Crystal; Space group; System; Method; Remark; Result
strontium carbonate; Imm2, #44; keeping the BaCO₃ lattice; HSE06; -; "mean distance to the nearest neighbour 1.555 Å; mean distance from the Sr site to its 10 nearest neighbours 2.905 Å"
molybdenum diphosphide; C2/m, #12; keeping the NbP₂ lattice; r2SCAN; -; "mean distance to the nearest neighbour 2.463 Å; mean distance from the Mo site to its 8 nearest neighbours 2.593 Å"
gold monofluoride; I4/mmm, #139; -; r2SCAN+rVV10; doubtful; "mean distance to the nearest neighbour 2.394 Å; lattice constant c 10.47 Å; mean distance from the Au site to its first shell of neighbours 2.394 Å"
PbZr₂Ba₃O₉; P-3m1, #164; (0001) biaxial strain, ε∥ = -2.25%, ε⊥ = 0; r2SCAN; -; "mean distance to the nearest neighbour 2.238 Å; shortest distance from O to its first shell of neighbours 2.058 Å; longest distance from O to its first shell of neighbours 2.121 Å"
AgPd₃Hf₂; P4mm, #99; uniaxial ε_[001] = +1%, ε⊥ = 0; r2SCAN; -; "mean distance to the nearest neighbour 2.797 Å; shortest distance from Hf to its first shell of neighbours 2.746 Å; longest distance from Hf to its first shell of neighbours 3.092 Å"
HgMgNa₂F₆; R3, #146; uniaxial ε_[1-100] = +1%, ε⊥ = 0; r2SCAN; -; "mean distance to the nearest neighbour 2.078 Å; shortest distance from Na to its first shell of neighbours 2.231 Å; longest distance from Na to its first shell of neighbours 2.388 Å"
TaAsO₅; P4/nmm, #129; -1.2% uniaxial deformation along [110]; r2SCAN; doubtful: two programs disagree under PBEsol; "mean distance to the nearest neighbour 1.717 Å; shortest distance from O to its first shell of neighbours 1.670 Å; longest distance from O to its first shell of neighbours 2.144 Å"
Sc₂CuLiS₄; I-42m, #121; keeping the LiCuSc₂Se₄ lattice; HSE06; -; "mean distance to the nearest neighbour 2.523 Å; mean distance from the S site to its 4 nearest neighbours 2.549 Å"
TiCuZnAl; F-43m; on the lattice of TiPdZnAl; r2SCAN; -; "mean distance to the nearest neighbour 2.681 Å; mean distance from the Cu site to its 8 nearest neighbours 2.681 Å"
AgInS2; P3m1; on the lattice of AgInSe2; r2SCAN; -; mean distance to the nearest neighbour 2.517 Å
Ru₂Ni; P-3m1, #164; keeping the NiCu₂ lattice; r2SCAN; -; "mean distance to the nearest neighbour 2.481 Å; mean distance from the Ru site to its 12 nearest neighbours 2.503 Å"
GaSc₂C; R3m, #160; keeping the Ti₂GaC lattice; r2SCAN; -; "mean distance to the nearest neighbour 2.302 Å; mean distance from the Sc site to its 3 nearest neighbours 2.147 Å"